According to PET-OMAD-S (machine-learned potential), trigonal Cd4Zn2S3Se3 [P3m1] (biaxially strained by +0.75% in the (0001) plane) has an elastic strain energy of 0.819 meV per atom and a mean in-plane stress σ∥ (positive = tensile) of 0.699 GPa.
According to DFT (LDA), trigonal Te has a compression modulus of 42 GPa. Experiment gives it a bulk modulus of 23 GPa (298 K).